Calculated properties

Calculations on an O atom (bonded to C and Ti, and to Hf of the surface; one of 3 alike) of intact adsorbed Ti(OMe)4 on amorphous HfO2 with 6.7 OH groups/nm² (adsorbate coverage of 0.84 per nm²) with PBEsol ΔSCF on r²SCAN+rVV10 geometries (remark: not checked against measurements; one small patch, and a learned potential made the glass; a bond of the surface opens) yield a core-level O 1s binding-energy shift (relative to O bonded to C and Ti in gaseous Ti(OMe)4) of -0.90 eV.
Calculations on the band of the antisymmetric deformation of CH3 bonded to O (2 modes per cell) at the reacting site after the step O-H* + SiMe3(OMe) → O-SiMe2(OMe)* + CH4 on amorphous SiO2 with 4.1 OH/nm² (in-plane cell area of 1.5 nm²) with GGA-PBEsol (remark: not checked against measurements; one small patch, and a learned potential made the glass; the product may have lower forms) yield an integrated IR absorption intensity per cell, polarised along the surface normal of 4.0 km/mol.
With HSE06, we obtain for Au replacing Al (Au_Al) in w-AlN (charge 0, spin 1, about C1 symmetry, nucleus: Al with 4 N at 1.88 to 1.90 Å, 3.12 Å from the atom with the most spin) (remark: the isotropic part lacks core polarization) a ²⁷Al isotropic hyperfine coupling constant of -6.98 MHz and a b(²⁷Al) = (A∥ − A_iso)/2 of 0.28 MHz.
With r²SCAN, we obtain for an In atom (bonded to 6 O; 3.62 Å from the defect) at an O vacancy with one H 2.8 Å away (charge -1; as H on metal; the missing O was bonded to 3 In and 1 Ga; the metals nearest to the vacant site are Ga at 1.4 Å, In at 2.0 Å, In at 2.5 Å, In at 3.6 Å and Ga at 3.9 Å) in a-In–Ga–Zn–O with cation ratio In:Ga:Zn = 3:1:1 (remark: such values missed their lab check, which had only other elements; a learned potential made the glass; metals trap two of the electrons, and in HSE06 such forms are almost never as stable as charge +1) a C_Q (e²qQ/h) of ¹¹⁵In of -111 MHz and an EFG tensor asymmetry of 0.14.
Calculations on Re on Si's site in 4H-SiC (P63mc) (4H polytype, charge +1, spin 1, on the quasi-cubic site of Si, about C3v symmetry, nucleus: Re with 4 C at 1.97 to 1.99 Å, part of the defect and with the most spin) with HSE06 (remark: transition-metal guests' couplings missed their lab check; the orbital term is left out, and may be large) yield an anisotropic ¹⁸⁷Re hyperfine constant b (A∥ = a + 2b) of 16.7 MHz.
With r²SCAN + T-matrix and Boltzmann transport, we obtain for interstitial Co (Co_i) in α-Ge (q = +1, S = 2/2, without phonon–carrier scattering, n_def = 1×10²⁰ cm⁻³) (remark: this method missed its lab check on dopants that give free carriers; leaves out scattering by the defect's spin or reorientation) an avg. phonon-defect scattering rate (ΔIFC only, f = 0.5 THz) of 0.0022 ns⁻¹, an avg. phonon-defect scattering rate (ΔIFC only, f = 1 THz) of 0.036 ns⁻¹, an avg. phonon-defect scattering rate (ΔIFC only, f = 1.5 THz) of 0.35 ns⁻¹, an avg. phonon-defect scattering rate (ΔIFC only, f = 2 THz) of 9.2 ns⁻¹, an avg. phonon-defect scattering rate (ΔIFC only, f = 3 THz) of 13 ns⁻¹ and an avg. phonon-defect scattering rate (ΔIFC only, f = 4 THz) of 18 ns⁻¹.
Calculations on H2O2* → OOH* + H* on Ir(111) precovered with 7.8 CO/nm² (in-plane cell area 1.03 nm²) with harmonic transition-state theory on RPBE//rev-vdW-DF2 (remark: the layer rearranges into a higher form than its reference, and a lower one may exist; the reactant is unbound in this method, so this means little) yield a log10 of the forward rate constant in s⁻¹ at 200 °C of 7.6, a log10 of the forward rate constant in s⁻¹ at 300 °C of 8.6 and a log10 of the forward rate constant in s⁻¹ at 400 °C of 9.3.
With HSE06 ΔSCF on r²SCAN+rVV10 geometries, we obtain for a surface Al atom (bonded to 5 O, and to S of the adsorbate; 2.0 Å below the adsorbate-free surface's top heavy atom) beside intact adsorbed HexSH on amorphous Al2O3 with 7.2 OH groups/nm² (adsorbate coverage of 0.45 per nm²) (remark: its lab check passed, but had no case like this; one small patch, and a learned potential made the glass; the surface is metastable, as it has a lower form; its calibration, in a metal, may not carry over) an Al 2p3/2 binding energy (referenced to the vacuum level of the adsorbate-free surface, calibrated to one measured line) of 79.72 eV.